Computed values

DFT-PBE gives cubic SmO (Fm-3m, #225) a calculated electronic band gap of 0.00 eV.
DFT-PBEsol predicts that a two-dimensional (2D) nanosheet of antimony tritelluride has an electron affinity (EA) of 4.26 eV.